First-principles data

Crystal	Case	Theory	Remark	log₁₀ of the uptake selectivity ratio, oxidized W over SiO2, at 150 °C
native tungsten oxide, modeled as amorphous WO3 with 4.1 OH groups per nm², relative to amorphous SiO2 with 4.1 OH groups per nm²	initial uptake of tricarbonyl(trimethylenemethane)ruthenium after the inhibitor (dimethylamino)trimethylsilane (100 Pa; a layer with a one-molecule gap in each cell wherever it stays), precursor at 10 Pa	transition-state theory on HSE06-D3(BJ)//r²SCAN+rVV10 (no better than guessing on published processes)	r2SCAN+rVV10 missed its lab check on sticking probabilities; first steps on ideal surfaces, not a film's selectivity; one patch of a glass that a learned potential made; the reference surface relaxed to a lower form; the slab has a lower form; this approach missed its lab check on selectivity; uptake on SiO2 is rough; uptake on oxidised W is rough	3.6